* Cr₂B, (010) slab, ~7 Å thick: HSE06 hybrid DFT calculated band gap 0.0 eV
* LaIr₂O₆ (space group P3̄1m, trigonal): DFT-LDA density of states within about 0.4 eV of the Fermi level 0.709 states/eV per atom, spin polarisation near the Fermi level -10.40 %, largest spin moment on one atom 0.755 μB
* Pd₃AsSe (space group C2/m, monoclinic), (100) face, t_film = 15.3 Å: r2SCAN meta-GGA surface energy 0.6 J/m2
* Sc2Zr2Ag (space group I4/mmm): HSE06 hybrid DFT density of states within about 0.4 eV of the Fermi level 1.026 states/eV per atom